gaseous AlMe(hfac)⁻, singlet, anion of: (hexafluoroacetylacetonato)(methyl)aluminium by B2GP-PLYP-D3(BJ)//ωB97X-D3(BJ) (remark: a ground state's spin is unsure) -> electronic energy of the triplet relative to the singlet 0.29 eV
Y surface vacancy on CrB-structured YSi(001) with mixed Si–Y termination, ideal cut by GGA-PBEsol (remark: not checked against measurements; this ideal face wouldn't be stable in equilibrium) -> effective formation energy (against the bulk, stoichiometric crystal at 300 °C) 1.12 eV
LaScO$_{3}$ in its perovskite form, (001) film at -3% biaxial strain, space group P21/m, pseudocubic axes a ≤ b, single domain at 0 K and fixed strain by r²SCAN+rVV10 with PBEsol's Born charges and ε∞ (remark: not checked against measurements) -> permittivity between fields of ±1 MV/cm (normal to the film) 34.0, polarization induced by 1 MV/cm (normal to the film) 2.92 μC/cm², energy density stored at 1 MV/cm (normal to the film) 1.46 J/cm³
formation of N(CH$_{3}$)$_{2}$* and SiCl$_{3}$* from SiCl$_{3}$N(CH$_{3}$)$_{2}$* on (021)-oriented C49-TiSi$_{2}$ with silicon termination (axis convention a < c < b) by harmonic transition-state theory on RPBE//rev-vdW-DF2 (remark: only an estimate, as no saddle converged) -> log10 of the backward rate constant in s⁻¹ (300 °C, per site at unit coverages) -6.0, log10 of the reaction probability per collision from the gas (300 °C) -24.4
beta-Si$_{3}$N$_{4}$, substitutional Y impurity at the Si site, charge -1, no free-carrier scattering, 1e20 defects/cm³, averaged over directions by r²SCAN + T-matrix and Boltzmann transport (remark: this method missed its lab check on dopants that give free carriers; this method makes the pure crystal's conductivity far too high) -> lattice thermal conductivity at 300 K (with only the defect's mass change) 105 W/(m K)
clean (-111) facet of monoclinic HfO$_{2}$, reaction ZrCl4 → ZrCl3* + Cl* (dissociative adsorption), 1.31 nm² cell by ωB97M-V//r²SCAN+rVV10 (remark: not checked against measurements) -> adsorption energy before reaction (negative if bound) -3.68 eV, reaction energy (from the separated reactants to the product) -3.41 eV
Pt (111), bare, reaction [C2H5O]* + Ru(tmm)(CO)3 → [C2H5O]Ru(tmm)(CO)2* + CO (Ru(tmm)(CO)3 = tricarbonyl(trimethylenemethane)ruthenium) at a full inhibitor layer of ethanol (bound by EtOH → C2H5O* + ½ H2; 4.2 per nm²), 1.67 nm² cell by r²SCAN+rVV10 (remark: not checked against measurements; the reference layer relaxed to a lower form) -> reaction energy (from the separated reactants to the adsorbed products) 0.87 eV, reaction energy (from the separated reactants to the separated products) 1.10 eV
bare Pnma-NiSi(010) (shortest cell edge along b), N atom (in NH2; bonded to 2 H, and to Si of the surface; donating an H bond to N; one of 2 alike) of reacted N2H4 (split into 2 × NH2 (on Si)), coverage 0.89 per nm² by r²SCAN on r²SCAN+rVV10 geometries (remark: the thin slab distorts; the surface is metastable, as it has a lower form; other products may be lower) -> Bader charge of N (ground state) -1.63 e, Bader charge of N (with the core hole, counting its charge) -1.46 e, adsorbate's gain of Bader electrons with the core hole (which overstates the charge transfer) 0.37, range of the initial-state N 1s shifts over the like atoms (highest less lowest) 0.20 eV
amorphous InGaZnO$_{4}$ surface at a coverage of 6.9 OH per nm², O atom (bonded to C and Si, and to Ga of the surface) of intact adsorbed Si(OEt)4, coverage 0.86 per nm² by r²SCAN+rVV10 (remark: one small patch, and a learned potential made the glass; the surface is metastable, as it has a lower form; partly dissociated, with a bond stretched by over 18%; a bond of the surface opens) -> bond length O-C 1.45 Å, bond length O-Si 1.93 Å, bond length O-Ga (to the surface) 1.87 Å, height above the adsorbate-free surface's top heavy atom 0.6 Å
Mg in I4/mmm by LAK (remark: not checked against measurements; the lattice has imaginary phonons at 295 K in one or more functionals) -> Fermi surface area summed over both spins 37.1 Å⁻², mean Fermi velocity 13.1 ×10⁵ m/s, density of states at the Fermi level 0.417 states/(eV atom)
first intermediate in the aqueous cleavage of the B-O bond of B(OH)F-OSi(OH)3 (a cluster model of borosilicate glass) by H3PO4, 3 further explicit waters, etchant at 1 mol/L, associative path; at this point: adduct by B3LYP-D4/C-PCM -> B-O distance (bond to the leaving group) 1.425 Å
bare (111)-oriented iridium surface, N atom (in C6H18N3Sn; bonded to 2 C and Sn) of reacted Sn(NMe2)4 (split into C6H18N3Sn (on Ir) and C2H6N (on Ir)), coverage 0.98 per nm² by r²SCAN on r²SCAN+rVV10 geometries (remark: other products may be lower; the hole is probably overscreened in this small cell; a charge-transfer final state, so the main line may lie higher) -> Bader charge of N (with the core hole, counting its charge) -1.17 e, adsorbate's gain of Bader electrons with the core hole (which overstates the charge transfer) 0.80
interstitial H in amorphous In-Ga oxide (In:Ga = 1:2), 180-atom sample no. 3 by DD-PBE0 + transition-state theory with r²SCAN prefactors (remark: a learned potential made the glass; the activation energy is too high, to judge by measurements) -> log10 of the defect's diffusivity in cm²/s (charge +1, at 100 °C) -17.0, log10 of the defect's diffusivity in cm²/s (charge +1, at 200 °C) -13.6, log10 of the defect's diffusivity in cm²/s (charge +1, at 300 °C) -11.4, log10 of the defect's diffusivity in cm²/s (charge +1, at 400 °C) -9.9
Ru(0001) with one hcp-bound O atom per four top-layer Ru atoms (2×2 periodicity), N atom (bonded to H and 2 C, and to Ru of the surface) of intact adsorbed HNMe2, coverage 0.99 per nm² by r²SCAN on r²SCAN+rVV10 geometries -> Bader charge of N (ground state) -1.14 e, Bader charge of N (with the core hole, counting its charge) -1.18 e, adsorbate's gain of Bader electrons with the core hole (which overstates the charge transfer) 0.38
zinc blende GaAs, missing As atom adjacent to a missing Ga atom, charge +1, spin 1/2, about Cs symmetry by r²SCAN on HSE06 geometries (remark: sensitive to the k-mesh) -> net spin on all the As atoms 0.86 electrons, net spin on all the Ga atoms 0.14 electrons
H substituting for O at the 180° domain wall on (100) in ferroelectric orthorhombic (Pca2_1) HfO$_{2}$, with the tetragonal pattern reversed and the polar layers in register, charge +1, defect at (0.25, 0.75, 0.25) of the non-polar parent's cell, 3-fold O site, one defect per 51 Å² of wall, wall moving with oxygen crossing the cation plane by LDA on r²SCAN+rVV10 geometries (remark: not checked against measurements) -> barrier for the same area of wall without the defect 0.124 eV